Calculated properties

fluorosilicate glass (SiOF) with 7% F (modelled as Si36F8O68), reaction Si-F + H2 → Si-H + HF of one molecule with one Si-F bond, at one 1.58 Å bond picked as typical, with the attacked Si bonded to F at 1.58, O at 1.60, O at 1.61 and O at 1.61 Å, and the leaving F to 1 Si
functional: rev-vdW-DF2 on r²SCAN+rVV10 geometries
remark: not checked against measurements; the glass is a bond-switching model
initial-state energy (molecule next to the bond) referenced to the free gas and the bare glass: -0.11 eV

a-Hf2Si2O5N2, reaction Si-N + NH3 → Si-NH2 + H-N of one molecule with one Si-N bond, one reaction site chosen for its low-lying saddle point, scissile bond 1.78 Å, target Si with a first shell of 2 O and 2 N, leaving N with 1 Si and 3 Hf at 98°, 112° and 136° to the scissile bond
functional: r²SCAN+rVV10
remark: not checked against measurements; a learned potential made the glass; other bonds change too; the search is unsure in glasses with a metal
initial-state energy (molecule next to the bond) referenced to the free gas and the bare glass: -0.60 eV

methylated silica glass (SiCOH) with three Si atoms per methyl group (simulation cell Si30C10O55H30), reaction Si-O + HF → Si-F + H-O of one molecule with one Si-O bond, one site selected for low final-state energy, d(Si–O) = 1.63 Å, ∠Si–O–Si = 151°, attacked Si with 3 O and 1 C neighbors, leaving O with 2 Si
functional: rev-vdW-DF2 on r²SCAN+rVV10 geometries
remark: not checked against measurements; the glass is a bond-switching model
initial-state energy (molecule next to the bond) referenced to the free gas and the bare glass: -0.02 eV

a-Si2N2O, reaction Si-O + H2O → Si-OH + H-O of one molecule with one Si-O bond, for one representative 1.61 Å Si–O bond, attacked Si coordinated by 3 O and 1 N, leaving O by 2 Si, Si–O–Si angle 122°
functional: r²SCAN on r²SCAN+rVV10 geometries
remark: not checked against measurements; a learned potential made the glass
initial-state energy (molecule next to the bond) referenced to the free gas and the bare glass: 0.05 eV